Calculated properties

PBE0@PBE predicts that GaAlPSb (R3m) has a theoretical widest gap near the Fermi level of 1.522 eV and a theoretical gap between filled and empty levels of 1.522 eV.

r²SCAN gives ZrTi3Ge4Si4 (C222) an energy of formation of -0.4 eV/atom.

rVV10 gives WMoO6 (Pmn21) a bulk modulus of 65 GPa.

PBE predicts that SnC3Si12 (P3m1) has a density of 2.972 g/cm³, a mean distance to the nearest neighbour of 2.114 Å, a lattice constant a of 7.266 Å, a lattice constant c of 6.010 Å, a mean distance from Sn to its 4 nearest neighbours of 2.535 Å and a mean distance from C to its 4 nearest neighbours of 2.046 Å.

PBE predicts that the (100) BaCdSbF surface (P4/nmm) (9.3-Å-thick slab) has an electron affinity of 2.4 eV.

PET-OMat-S (machine-learned potential) gives ordered In0.5Al0.5Sb (P-4m2) a volume of 33 Å³/atom.

PBE gives GeSi2N4 (I-42d) a volume of 10 Å³/atom.

PBE gives the (11-20) Cd2Zn2SeTe3 surface (R3m) (11.1-Å-thick slab) a mean distance to the nearest neighbour of 2.646 Å, a distance between the film's outermost nuclei of 9.803 Å and a shortest distance between two atoms of 2.608 Å.

r²SCAN gives a neutral P-on-As antisite defect in ordered NbAs0.5P0.5 (Imm2) (+2% equibiaxial strain parallel to (001) ({001} of the underlying tetragonal lattice), 36-atom simulation cell, pure elements as reservoirs) a defect formation energy of -0.5 eV.

r²SCAN gives a two-dimensional (2D) nanosheet of 1T-PtSe2 (5-layer-thick film) a density of states within about 0.2 eV of the Fermi level of 0.155 states/eV per atom.

PBE predicts that Sc5GaN6 (C2/m) has a lattice constant a of 13.87 Å, a lattice constant b of 3.174 Å, a lattice constant c of 6.314 Å, a density of 4.642 g/cm³, a mean distance to the nearest neighbour of 2.226 Å and a β of the conventional cell of 103.2 °.

PBE gives the (11-20) CaCd2As2 surface (P-3m1) (8.9-Å-thick slab) a mean distance to the nearest neighbour of 2.770 Å, a distance between the film's outermost nuclei of 7.010 Å and a shortest distance between two atoms of 2.708 Å.

LDA gives the (11-20) surface of ZnSiN2 (P3m1) (7.7 Å film) a theoretical band gap of 1.1 eV.

r²SCAN predicts that the (11-20) surface of In5P3As2 (R3m) (4.3 Å film) has an electron affinity of 3.5 eV.

PBEsol predicts that a film, in (111) orientation, of PdCd3 (thickness ~7 Å, Hg replacing the outermost Cd atoms) (remark: doubtful) has a density of states within about 0.2 eV of the Fermi level of 0.383 states/eV per atom.

PBE predicts that a film, in (100) orientation, of ordered Ga0.25Al0.75 (~13 Å thick ({211} of the parent cubic lattice), outermost Ga replaced by Si) (remark: doubtful: the k-mesh, or the interpolation on it, may be too coarse) has a density of states within about 0.2 eV of the Fermi level of 0.382 states/eV per atom.

PET-OMat-S (machine-learned potential) predicts that a Ge-on-N substitution (next to 3 V) in Sb3V3N8 (R3) (on 1 of 16 sublattice sites) has a substitution energy of 1.5 eV.

PET-OMat-S (machine-learned potential) predicts that the (101) surface of LiCuS (P42/mmc) (9.5 Å film) has a surface energy of 0.3 J/m2.

PBEsol gives a N-on-O substitution (next to 1 Hf, 1 Ti and 1 V) in Hf2TiVO8 (Cm) (4.17% N doping) a lattice constant a of 12.58 Å, a lattice constant b of 3.872 Å, a lattice constant c of 6.635 Å, a mean distance from the doped site to its 3 nearest neighbours of 1.933 Å and a change in volume per atom of 0.166 %.

PBE+D3(BJ) gives a Sb-on-Cd substitution in CdCl2 (R-3m) (25% Sb doping) a net spin moment of the cell of 1 μB and a largest spin moment on one atom of 0.369 μB.

LDA predicts that a neutral Ga vacancy in θ-CuGa2 (24-atom cell, Ga-rich growth conditions) (remark: doubtful: it includes the strain energy of another functional's geometry) has a defect formation energy of 1.5 eV.

r²SCAN gives ordered Ta0.75Nb0.25W (Pmmm) a density of 16.86 g/cm³, a mean distance to the nearest neighbour of 2.777 Å, a lattice constant a of 3.225 Å, a lattice constant b of 4.536 Å, a lattice constant c of 9.227 Å and a mean distance from W to its 8 nearest neighbours of 2.789 Å.

PBEsol predicts that a neutral Al interstitial in Al4P3Sb (Cm) (32-atom cell, from the pure elements) has a defect formation energy of 2.6 eV.

PBEsol predicts that a Hf-on-Nb substitution in NbAs (I4_1md) (on 1 of 18 sublattice sites) has a lattice constant a of 3.442 Å, a lattice constant c of 11.66 Å, a mean distance from the doped site to its 6 nearest neighbours of 2.644 Å and a change in volume per atom of 0.644 %.